Compound & Symmetry & System & Method & Remark & Result \\
\hline
Mg3As2 & Ia-3, no. 206 & substitutional Ge impurity at the As site, site 8a at 0 0 0 & DFT-HSE06 & - & transition level above valence band (+1/0) 0.16 eV; transition level below conduction band (+1/0) 1.89 eV; transition level above valence band (0/-1) 0.74 eV; transition level below conduction band (0/-1) 1.31 eV \\
YScO2Se & P21/m & F on O's site, site 2e at 0.97 0.25 0.1 & r²SCAN with HSE06 band edges & further charges may be stable & transition level above valence band (+1/0) 2.88 eV; transition level below conduction band (+1/0) 0.37 eV \\
Ti2Ir2BiAs & Pm, no. 6 & vacancy on the As sublattice, site 1b at 0.62 0.5 0.39 & DD-RSH-CAM & further charges may be stable & transition level above valence band (-2/-3) 0.93 eV; transition level below conduction band (-2/-3) 0.09 eV \\
Sr2V2O7 & C2/m, no. 12 & vacancy on the Sr sublattice & DFT-HSE06 & - & transition level above valence band (0/-2) 1.45 eV; transition level below conduction band (0/-2) 3.45 eV \\
Si2ON2 & Cmc21 & F on O's site & r²SCAN with HSE06 band edges & further charges may be stable & transition level above valence band (+1/-1) 3.90 eV; transition level below conduction band (+1/-1) 2.71 eV \\
beta-NaGaO2 & - & vacancy on the Na sublattice & r²SCAN with HSE06 band edges & further charges may be stable & transition level above valence band (0/-1) 1.77 eV; transition level below conduction band (0/-1) 2.89 eV \\
C7H7LiO4 & P21/c, no. 14 & vacancy on the H sublattice, site 4e at 0.29 0.58 0.42 & DFT-HSE06 & - & transition level above valence band (0/-1) 1.77 eV; transition level below conduction band (0/-1) 2.49 eV \\
TiSnO3 & P21/m, no. 11 & substitutional vanadium impurity at the Ti site & DFT-HSE06 & - & transition level above valence band (-2/-3) 2.79 eV; transition level below conduction band (-2/-3) 0.30 eV \\
Mg4ZrN4 & P-1, no. 2 & vacancy on the N sublattice, site 2i at 0.02 0.32 0.88 & DFT-HSE06 & further charges may be stable & transition level above valence band (+3/+2) 1.12 eV; transition level below conduction band (+3/+2) 1.29 eV; transition level above valence band (+2/+1) 1.14 eV; transition level below conduction band (+2/+1) 1.27 eV; transition level above valence band (+1/0) 2.38 eV; transition level below conduction band (+1/0) 0.03 eV \\
Rb3AuGe4 & Pmmn & P on Ge's site, site 4f at 0.55 0.25 0.56 & DFT-HSE06 & further charges may be stable & transition level above valence band (+1/0) 1.25 eV; transition level below conduction band (+1/0) 0.06 eV \\
4H-SiC & P63mc, no. 186 & vacancy on the C sublattice, site 2a at 0 0 0.19 & DFT-HSE06 & further charges may be stable & transition level above valence band (+2/+1) 1.66 eV; transition level below conduction band (+2/+1) 1.48 eV; transition level above valence band (+1/0) 1.76 eV; transition level below conduction band (+1/0) 1.38 eV; transition level above valence band (0/-2) 2.75 eV; transition level below conduction band (0/-2) 0.39 eV \\
CuC2N3 & Cmcm, no. 63 & H interstitial & DFT-HSE06 & - & transition level above valence band (+1/0) 1.28 eV; transition level below conduction band (+1/0) 2.12 eV; transition level above valence band (0/-1) 1.80 eV; transition level below conduction band (0/-1) 1.60 eV \\